amorphous SiO2 with 4.1 OH/nm², band of the bend of OH bonded to Si (one mode per cell) at the reacting site after the step O-H* + O-Hf(NEtMe)3* → (O)2Hf(NEtMe)2* + HNEtMe (earlier: Hf(NEtMe)4 binds at O-H and loses NEtMe as HNEtMe), simulation cell of 1.5 nm² by DFT-PBEsol (remark: not checked against measurements; one small patch, and a learned potential made the glass; the product may have lower forms; rough, from few k-points) => total in-plane IR intensity per cell (both components added) 620 km/mol
otherwise H-terminated Si(001)-2×1, band of the Ge-H stretch of GeH2 bonded to two Si (the lower in wavenumber of 2 such; one mode per cell) at the reacting site before the step Cl* + H* → HCl(g) (with both atoms from the first of two neighbouring top atoms that aren't dimerised (SiH-Cl and GeH-H); each site atom also has an outer H), simulation cell of 2.4 nm² by rev-vdW-DF2 (remark: not checked against measurements) => surface-normal component of the infrared intensity per cell 4.9 km/mol